DFT results

single Ni adatom on fully H-passivated 4H-SiC(0001), one H on every outermost Si atom | r2SCAN+rVV10 (remark: this method missed its lab check on barriers) | activation energy for adatom hopping along the easiest direction: 0.553 eV
single adatom of Nb on a one-layer-thick WSe2 sheet | rev-vdW-DF2 (remark: the same calculation in r2SCAN+rVV10 missed its lab check on barriers; a closer site of lower spin may have been missed; the adatom is metastable, as it's lower once it enters or rearranges the surface) | activation energy for adatom hopping along the easiest direction: 0.563 eV
a single Pt adatom on Cu(111) under 1.5% of biaxial compression | RPBE (remark: not checked against measurements) | activation energy for adatom hopping along the easiest direction: 0.034 eV
single titanium adatom on gold (111) subjected to 3% in-plane biaxial compression | DFT (PBEsol) (remark: not checked against measurements; the adatom is metastable, as it's lower once it enters or rearranges the surface) | activation energy for adatom hopping along the easiest direction: 0.023 eV | adatom–surface atom exchange barrier, Eex: 0.489 eV
a single Co adatom on Si(100)-(2×1), with one H on each dimer atom | HSE06//r2SCAN+rVV10 (remark: the same calculation in r2SCAN+rVV10 missed its lab check on barriers; it lies within the top layers, so is no ordinary adatom; the saddle lies beneath the surface) | activation energy for adatom hopping along the easiest direction: 0.608 eV
Na adatom on bare GaN(10-10) | DFT (PBEsol) (remark: the same calculation in r2SCAN+rVV10 missed its lab check on barriers) | activation energy for adatom hopping along the easiest direction: 0.099 eV | adatom migration barrier for hopping in the second most favourable direction: 0.830 eV
lone Pt adatom on biaxially stretched single-layer WS2 (3% tensile strain) | HSE06//r2SCAN+rVV10 (remark: the same calculation in r2SCAN+rVV10 missed its lab check on barriers) | activation energy for adatom hopping along the easiest direction: 0.611 eV
P adatom on bare InAs(110) | HSE06//r2SCAN+rVV10 (remark: the same calculation in r2SCAN+rVV10 missed its lab check on barriers; the adatom is metastable, as it's lower once it enters or rearranges the surface; it may sink or react before it hops; probably depends on the cell's size) | activation energy for adatom hopping along the easiest direction: 1.191 eV
one adsorbed Cr atom on an W(100) substrate | RPBE (remark: the same calculation in r2SCAN+rVV10 missed its lab check on barriers; functionals disagree on its spin) | activation energy for adatom hopping along the easiest direction: 0.931 eV | adatom migration barrier for hopping in the second most favourable direction: 1.058 eV | adatom–surface atom exchange barrier, Eex: 1.740 eV
one adsorbed Y atom on an Ag(111) substrate | DFT (PBEsol) (remark: the same calculation in r2SCAN+rVV10 missed its lab check on barriers) | activation energy for adatom hopping along the easiest direction: 0.027 eV
a single Sn adatom on Rh(110) | r2SCAN+rVV10 (remark: this method missed its lab check on barriers; the slab's magnetism may be an artefact) | activation energy for adatom hopping along the easiest direction: 0.394 eV | adatom migration barrier for hopping in the second most favourable direction: 1.291 eV | adatom–surface atom exchange barrier, Eex: 0.771 eV
Pt/H/Ge(100)-(2×1) (single Pt adatom, one H per dimer atom) | rev-vdW-DF2 (remark: the same calculation in r2SCAN+rVV10 missed its lab check on barriers; a lower site was missed; a lower route may have been missed; a lower site may have been missed; the adatom is metastable, as it's lower once it enters or rearranges the surface; it may sink or react before it hops; it has partly or wholly broken a bond of the surface) | activation energy for adatom hopping along the easiest direction: 0.415 eV
V adatom on bare AlN(10-10) | HSE06//r2SCAN+rVV10 (remark: the same calculation in r2SCAN+rVV10 missed its lab check on barriers; assumes that the spin changes freely along the path) | activation energy for adatom hopping along the easiest direction: 0.415 eV | adatom migration barrier for hopping in the second most favourable direction: 1.726 eV
one adsorbed S atom on an Al(111) substrate | r2SCAN+rVV10 in VASP (remark: this method missed its lab check on barriers) | activation energy for adatom hopping along the easiest direction: 0.524 eV
single silver adatom on iridium (111) subjected to 3% in-plane biaxial compression | RPBE (remark: not checked against measurements) | activation energy for adatom hopping along the easiest direction: 0.073 eV
lone cobalt adatom on a pseudomorphic Ru monolayer film on Pt(111) | RPBE (remark: not checked against measurements; the added element's arrangement is assumed) | activation energy for adatom hopping along the easiest direction: 0.320 eV
a single Cr adatom on Ru(10-10) | DFT (PBEsol) (remark: the same calculation in r2SCAN+rVV10 missed its lab check on barriers) | activation energy for adatom hopping along the easiest direction: 0.201 eV | adatom migration barrier for hopping in the second most favourable direction: 0.976 eV
atomic Ni on a single PtS2 sheet (1T polytype, isolated adatom) | rev-vdW-DF2 (remark: the same calculation in r2SCAN+rVV10 missed its lab check on barriers) | activation energy for adatom hopping along the easiest direction: 0.296 eV
one adsorbed Ir atom on an Zn(0001) substrate | r2SCAN+rVV10 (remark: this method missed its lab check on barriers; the adatom is metastable, as it's lower once it enters or rearranges the surface; the adatom is partly embedded, or the surface buckles under it) | activation energy for adatom hopping along the easiest direction: 0.780 eV
Ir adatom on bare InP(110) | DFT (PBEsol) (remark: the same calculation in r2SCAN+rVV10 missed its lab check on barriers; the adatom is metastable, as it's lower once it enters or rearranges the surface; it may sink or react before it hops; it lies within the top layers, so is no ordinary adatom; probably depends on the cell's size) | activation energy for adatom hopping along the easiest direction: 0.605 eV
one Au adatom on strained Mo(110) (εxx = εyy = +1.5%) | r2SCAN+rVV10 (remark: not checked against measurements) | activation energy for adatom hopping along the easiest direction: 0.233 eV
single Na adatom on diamond(111) with one H on each top C atom | HSE06//r2SCAN+rVV10 (remark: the same calculation in r2SCAN+rVV10 missed its lab check on barriers; a barrier under about 0.01 eV isn't resolved) | activation energy for adatom hopping along the easiest direction: 0.005 eV
Re adatom on bare RuAl(110) | RPBE (remark: the same calculation in r2SCAN+rVV10 missed its lab check on barriers) | activation energy for adatom hopping along the easiest direction: 1.332 eV
Hf adatom on bare TiC(100) | rev-vdW-DF2 (remark: the same calculation in r2SCAN+rVV10 missed its lab check on barriers) | activation energy for adatom hopping along the easiest direction: 0.542 eV
one adsorbed Re atom on an Pd(111) substrate | RPBE (remark: the same calculation in r2SCAN+rVV10 missed its lab check on barriers; functionals disagree on its spin; the slab's magnetism may be an artefact) | activation energy for adatom hopping along the easiest direction: 0.062 eV | adatom–surface atom exchange barrier, Eex: 0.478 eV
individual iron atom on otherwise adsorbate-free NiSi(010) (Pnma indexing, smallest lattice constant b) | r2SCAN+rVV10 (remark: this method missed its lab check on barriers; probably depends on the cell's size; functionals disagree on its spin; the thin slab distorts; the surface is metastable, as it has a lower form) | activation energy for adatom hopping along the easiest direction: 1.015 eV | adatom migration barrier for hopping in the second most favourable direction: 1.700 eV
a single Ge adatom on monolayer MoTe2 | DFT (PBEsol) (remark: the same calculation in r2SCAN+rVV10 missed its lab check on barriers; the search for paths was incomplete; assumes that the spin changes freely along the path; functionals disagree on its spin) | activation energy for adatom hopping along the easiest direction: 0.071 eV
a single Hf adatom on Ni(100) | r2SCAN+rVV10 (remark: this method missed its lab check on barriers) | activation energy for adatom hopping along the easiest direction: 0.632 eV | adatom–surface atom exchange barrier, Eex: 1.076 eV
W monomer on Ta(110) with a quarter of the first-layer atoms replaced by Bi | r2SCAN+rVV10 (remark: not checked against measurements; a lower site may have been missed; the adatom is metastable, as it's lower once it enters or rearranges the surface; it may sink or react before it hops; probably depends on the cell's size; the added element's arrangement is assumed) | activation energy for adatom hopping along the easiest direction: 1.078 eV | adatom–surface atom exchange barrier, Eex: 0.217 eV
adsorbed Ir monomer on the clean (001) surface of beta-Mo2N | rev-vdW-DF2 (remark: the same calculation in r2SCAN+rVV10 missed its lab check on barriers; the adatom is metastable, as it's lower once it enters or rearranges the surface) | activation energy for adatom hopping along the easiest direction: 1.415 eV | adatom migration barrier for hopping in the second most favourable direction: 1.436 eV
Co adatom on bare ZrN(100) | RPBE (remark: the same calculation in r2SCAN+rVV10 missed its lab check on barriers; the program warned about an electronic state) | activation energy for adatom hopping along the easiest direction: 0.655 eV
atomic Ge on a single SnS2 sheet (1T polytype, isolated adatom) | rev-vdW-DF2 (remark: the same calculation in r2SCAN+rVV10 missed its lab check on barriers) | activation energy for adatom hopping along the easiest direction: 0.354 eV